* gaseous AlMe2(NEtMe)⁻, doublet, anion of: (ethylmethylamido)dimethylaluminium: ωB97X-D3(BJ) (remark: the ion is at best metastable) stockholder (Hirshfeld) charge on Al 0.08 e, net charge on each methyl ligand from Hirshfeld population analysis -0.34 e, Hirshfeld charge on the NEtMe ligand -0.40 e, Hirshfeld spin population on the Al atom 0.72, Hirshfeld spin population on each methyl ligand 0.09, spin population on the NMeEt fragment from Hirshfeld analysis 0.10
* amorphous InGaZnO4 of low density (5.24 g/cm³), O atom (bonded to 3 Ga; 3.80 Å from the defect) at an O vacancy holding one H (charge +1; as H on metal; the missing O was bonded to 2 In and 1 Ga; nearest metals In at 2.0 Å, Ga at 2.0 Å, In at 2.1 Å, Ga at 3.0 Å and In at 3.5 Å): LAK on r²SCAN geometries (remark: such values missed their lab check; a learned potential made the glass) C_Q (e²qQ/h) of ¹⁷O 4.50 MHz
* conversion of one Mo(C₆H₆)₂(g) with 24 H₂O(g) to Mo(s), releasing 12 CO₂(g) and 30 H₂(g): optB88-vdW//rev-vdW-DF2 (remark: this method missed its lab check, putting depositions too far uphill) electronic energy of reaction 8.31 eV, free energy of reaction, ΔGr, at 200 °C and a partial pressure of 1 bar for each gas -5.53 eV, free energy of reaction, ΔGr, at 300 °C and a partial pressure of 1 bar for each gas -7.33 eV, free energy of reaction, ΔGr, at 400 °C and a partial pressure of 1 bar for each gas -9.21 eV
* first transition state for cleavage of the Si-N bond in the silicon nitride cluster model Si(OH)₂F-NHSiH₃ by aqueous OH⁻, 3 further explicit waters, etchant at 1 mol/L, associative path; at this point: Si-O forms and 2 H transfers: B3LYP-D4/C-PCM Si–N distance to the leaving group 1.722 Å, imag. freq. (abs. value) 138 cm^-1, incipient Si–O bond length 2.213 Å, ∠(forming bond, bond to LG) 81 deg
* Al₂MgO₄ spinel (Fd3̄m), point defect C_{Mg}: HSE d_min(C–O), q = +2 1.29 Å, displacement of C from the lattice site in charge state +2 0.67 Å, d_min(C–O), q = 0 1.35 Å, displacement of C from the lattice site in charge state 0 1.25 Å, d_min(C–O), q = -1 1.21 Å, displacement of C from the lattice site in charge state -1 1.49 Å
* the second transition state in the aqueous cleavage of the Si-H bond of SiH(SiH3)2-H (a cluster model of silicon) by HF2⁻, 3 further explicit waters, etchant at 1 mol/L, associative path; at this point: Si-H breaks and H transfer: B3LYP-D4/C-PCM Si–H distance to the leaving group 1.853 Å, imag. freq. (abs. value) 143 cm^-1
* a free-standing (010) film of 4 cation layers cut from polar orthorhombic (Pca21) ZrO2, polar axis c, with 2 H2O taken up on each face per 27 Å² cell: r²SCAN+rVV10 (remark: not checked against measurements; it may have no barrier to the lower form; only metastable) interlayer spacing between cation layers 1 and 2 (numbered from the surface, averaged over both faces) 2.321 Å, interlayer spacing between cation layers 2 and 3 (numbered from the surface, averaged over both faces) 2.704 Å
* lone bismuth atom on a free-standing one-layer 1T-TiS₂ membrane with one missing S atom in the top face, where it lands from above, in a periodic sheet of 47 atoms: r²SCAN+rVV10 WF, atom side 5.34 eV
* 4H-SiC (P63mc), interstitial F, 4H polytype, charge -1, no free-carrier scattering, 1e20 defects/cm³, 300 K, relaxation-time approximation: HSE06 (partly with r²SCAN force constants) + T-matrix and Boltzmann transport (remark: the same calculation in r2SCAN missed its lab check on dopants that give free carriers; the defect's scattering is probably a little low; from a small supercell, whose images affect the defect strongly) phonon frequency at 50% cumulative lattice thermal conductivity 4.1 THz, phonon mean free path at 50% cumulative thermal conductivity 960 nm
* bare Si(100), with buckled dimers (p(2×2)), band of the symmetric C-H stretch of CH3 bonded to Si (3 modes per cell) at the reacting site after the step SiMe3Cl → SiMe3* + Cl*, 1.2 nm² cell: r²SCAN+rVV10 (remark: not checked against measurements; this method's intensities are noisy on Si and Ge, and weak ones by twofold or more; the product may have lower forms) IR intensity per cell with the field normal to the surface 1.7 km/mol
* reaction W((CH3)3CN)* → W(CH3C(CH2)(CH3)N)* + H* on W(110): r²SCAN+rVV10//rev-vdW-DF2 (remark: the same calculation in rev-vdW-DF2 missed its lab check; a bond is so stretched that an adsorbate may be little more than its pieces; a ligand is bound by another atom than usual; the barrier may be far too high, as the path may not begin at the reactant's lowest pose) transition-state energy relative to the adsorbed reactant 1.32 eV
* H-covered Si(001)-2×1, with its top two layers of Ge, reaction H* + H* → H2(g) (recombinative desorption; both atoms leave one Ge atom) with both atoms from the first of two neighbouring top atoms that aren't dimerised (GeH-H and GeH-H), 2.36 nm² cell: RPBE//r²SCAN+rVV10 (remark: not checked against measurements; includes a rearrangement after desorption) desorption energy of the gaseous product -0.49 eV
* gaseous CF2ClBr, name: bromochlorodifluoromethane: binary-encounter-Bethe (BEB) theory on Hartree-Fock orbitals with an ωB97M-V threshold (remark: not checked against measurements) Maxwellian EII rate coefficient at kT_e = 2 eV 1.2e-16 m³/s, Maxwellian EII rate coefficient at kT_e = 3 eV 1.2e-15 m³/s, Maxwellian EII rate coefficient at kT_e = 5 eV 9.6e-15 m³/s, Maxwellian EII rate coefficient at kT_e = 10 eV 5.7e-14 m³/s
* gas-phase reaction cyclo[CH(CH2CH3)CH2CH2CH2CH2] → cyclo[CH(CH2)CH2CH2CH2CH2] + CH3: optB88-vdW//PBE0-D3(BJ) (remark: not checked against measurements) reaction enthalpy ΔrH at T = 298 K 357.2 kJ/mol
* one Hf atom on suspended graphene with a V2 defect whose 4 dangling-bond atoms are exchanged alternately for N and O: rev-vdW-DF2 on r²SCAN+rVV10 geometries (remark: not checked against measurements; a trap on the path costs more to leave; leaving the opening costs more) permeation barrier across the sheet, referenced to the landing site 2.55 eV
* gas-phase oxidative addition Ir(C2H4)Cp + Si2H6 → Ir(C2H4)(SiH3)2Cp: r²SCAN-D4//ωB97X-D3(BJ) (remark: the same calculation in ωB97M-V missed its lab check on transition metals' reaction enthalpies) enthalpy change of the reaction at 298 K -286.7 kJ/mol
* perovskite-type SrTiO₃ in which calcium replaces 4 of the strontium atoms in 8 formula units, one quasi-random cell, (001) film at -3% biaxial strain, space group P42mc: GGA-PBEsol (remark: not checked against measurements; the perovskite cell's tilts and polarity may come from its cation order; for one orientation of the dopants) energy of the strained cell relative to the stress-free cell 71.3 meV per formula unit
* AsGa₂Rh₅ (Pbam), r2SCAN structure, axes c < a < b: HSE06 + Boltzmann transport with a constant mean free path (remark: not checked against measurements) transverse ordinary magnetoresistance Δρ/ρ0 (three-axis mean, B × mean free path = 100 T·nm) 2.0 %, transverse ordinary magnetoresistance Δρ/ρ0 (three-axis mean, B × mean free path = 1000 T·nm) 50 %, relative resistivity change from orbital motion in a longitudinal magnetic field, averaged over three axes at Bℓ = 100 T nm 1.1 %, relative resistivity change from orbital motion in a longitudinal magnetic field, averaged over three axes at Bℓ = 1000 T nm 24 %
* interface-adjacent H interstitial at the coherent Al₀.₂₅Ga₀.₇₅N/GaN(0001) heterointerface, 5.3 Å into the GaN from interface 1, the Ga face, (0001), of GaN against Al0.25Ga0.75N, bonded to 1 N at charge +1, bonded to 3 Ga at charge -1: HSE (remark: one site in one model; this method missed its lab check; includes rebonding) total mass-weighted displacement, +1/-1 7.6 amu^½ Å
* HfF₄(100), reaction Hf* + 4 F* + 2 HCOOH(g) → Hf vacancy + HfF2(HCOO)2(g) + 2 HF(g) at a top Hf atom (originally bonded to 6 F), 1.52 nm² cell: HSE06-D3(BJ)//r²SCAN+rVV10 (remark: r2SCAN+rVV10 missed its lab check on which materials etch) overall reaction energy per atom removed 3.57 eV
* gas-phase dissociative electron attachment e⁻ + Ga(allyl) → Ga⁻ + allyl: CCSD(T)//ωB97X-D3(BJ) (remark: not checked against measurements; an atom's spin-orbit lowering may be too small) thermodynamic threshold energy at 0 K 2.02 eV
* reaction Rh(cod)(Cp)* → Rh(cyclo[CCHCHCHCH])(cod)* + H* on Rh(111), cod: 1,5-cyclooctadiene: harmonic transition-state theory on rev-vdW-DF2 (remark: this method missed its lab check on barriers) base-10 logarithm of the forward reaction rate constant in s⁻¹ at 200 °C 8.7, base-10 logarithm of the forward reaction rate constant in s⁻¹ at 300 °C 9.4, base-10 logarithm of the forward reaction rate constant in s⁻¹ at 400 °C 10.0, log10 of the reverse rate coefficient in s⁻¹ per surface site at 300 °C, for unit coverages of the reacting species -8.1, log10 of the reactive uptake coefficient per gas-surface collision at T = 300 °C 0.0
* isolated neutral O–Bi atom pair, lowest electronic state found: scalar-relativistic r²SCAN energy of the HOMO with the atoms 1.8 Å apart -4.51 eV
* the aqueous equilibrium [Zr(OH)4(H2O)2] + NCS⁻ + H⁺ ⇌ [Zr(NCS)(OH)3(H2O)2] + H2O, ligand, in any protonation state: thiocyanate: LC-ωPBE-D3(BJ)/SMD//B3LYP-D4 with no outer waters and a literature proton hydration energy (remark: not checked against measurements, and ωB97M-V/SMD's mean absolute error on binding constants is 8.1 log units) log10(Keq) at T = 25 °C 11.1